Calculated properties

Compound  System  Functional  Remark  Result
CH3C(CH)CH2 adsorbed on the Mo (110) facet  -  optB88-vdW//rev-vdW-DF2  the same calculation in rev-vdW-DF2 missed its lab check  formation energy ΔEf with respect to gaseous CH4 and H2 1.93 eV
clean Ru(0001) surface  reaction Ru(EtCp)2 → C14H17Ru* + H* (by C-H scission; Ru(EtCp)2 = bis(ethylcyclopentadienyl)ruthenium) at a full inhibitor layer of aniline (bound by aniline → C6H6N* + ½ H2; 1.9 per nm²), less one molecule per cell,, surface cell area 1.57 nm²  rev-vdW-DF2//r²SCAN+rVV10  not checked against measurements  transition-state energy referenced to the reactants at infinite separation -1.22 eV; activation energy from the adsorbed state 0.40 eV; ΔE‡ shift of the TS level by the inhibitor (inhibited − uninhibited, best site on each) 0.61 eV; final-state energy with products adsorbed, relative to reactants at infinite separation -1.94 eV
aqueous oxidation of the Si-Si bond of Si(SiH3)(NH2)(OH)-SiH3 (a cluster model of silicon with nitrogen) by peracetic acid  extra explicit H2O: 3, etchant: 1 mol/L, reaction type: multistep oxidation  B3LYP-D4/C-PCM  this method missed its lab check  Gibbs energy change at 25 °C on going from the structure at the foot of the ωB97M-V barrier to the one at its top 41.3 kJ mol⁻¹
amorphous InGaZnO4  Ga atom (bonded to 4 O; 3.32 Å from the defect) at an O vacancy (charge 0; the missing O was bonded to 1 In, 1 Ga and 2 Zn; nearest metals Zn at 1.5 Å, Ga at 2.0 Å, Zn at 2.3 Å, In at 2.9 Å and Ga at 3.3 Å)  HSE06 on r²SCAN geometries  such values missed their lab check; a learned potential made the glass  ⁷¹Ga C_Q -25.2 MHz